Calculated properties

ωB97M-V//r2SCAN+rVV10 gives the ligand transfer F* + AlCl(CH3)2 → Cl* + AlF(CH3)2, which hands Cl to a top Zr atom (originally bonded to 6 F) on non-crystalline ZrF₄ (1.39 nm² cell) (remark: not checked against measurements; one site of one small amorphous model) an energy of the most strongly bound state found (relative to the separated reactants) of -1.84 eV and a reaction energy (from the most strongly bound state found to the separated products) of 1.90 eV.
HSE06-D3(BJ)//r2SCAN+rVV10 predicts that the ligand transfer F* + In(CH3)3 → CH3* + InF(CH3)2, which hands CH3 to a top Hf atom (originally bonded to 5 F and 3 O) on fluorinated (-111)-oriented slab of monoclinic HfO₂ with 18.3 × 10¹⁴ fluorine atoms per cm² (1.31 nm² cell) (remark: not checked against measurements; the starting site has a lower form; the surface is metastable, as it has a lower form) has an energy of the most strongly bound state found (relative to the separated reactants) of -1.60 eV and a reaction energy (from the most strongly bound state found to the separated products) of 2.59 eV.